monoclinic hafnium oxide, Sc on the Hf site next to Si on the Hf site (Sc$_{Hf}$–Si$_{Hf}$), charge -2, spin 1/2, about C1 symmetry | DD-PBE0 on HSE06 geometries | total spin population on the Hf atoms: 0.04 electrons | total spin population on the O atoms: 0.35 electrons | total spin population on the Sc atoms: 0.00 electrons | total spin population on the Si atoms: 0.61 electrons